crystal; system; functional; remark; result
hydrogen interstitial defect in amorphous In-Ga-Zn oxide of metal composition In:Ga:Zn = 1:3:2; -; HSE06 (relaxed in HSE06); "a learned potential made the glass; not checked against measurements; some of its traps are shallow in r2SCAN, and may ionise in a larger cell"; site-to-site spread (1σ) in the energy of an OH group next to two trapped electrons, referenced to the hydride, for charge state -1 0.36 eV
gas-phase DI channel e⁻ + VOF2 → 2e⁻ + VOF⁺ + F; -; B2GP-PLYP-D3(BJ)//ωB97X-D3(BJ); not checked against measurements; thermodynamic threshold energy at 0 K 14.30 eV
RhCl3···SiH4 precursor complex on the gas-phase silylation pathway to Rh(SiH3)Cl2 + HCl; singlet; ωB97M-V//ωB97X-D3(BJ); "not checked against measurements; a ground state's spin is unsure"; H − H(separated reactants) at 298 K -74.7 kJ mol⁻¹
transition state for gas-phase ligand exchange between SiF4 and Al(CH3)2Cl to give SiClF3 and Al(CH3)2F; singlet path, step 1 of 2; ωB97X-D3(BJ); -; "imaginary frequency magnitude 86 cm-1; net Hirshfeld charge on the first reactant moiety -0.13 e"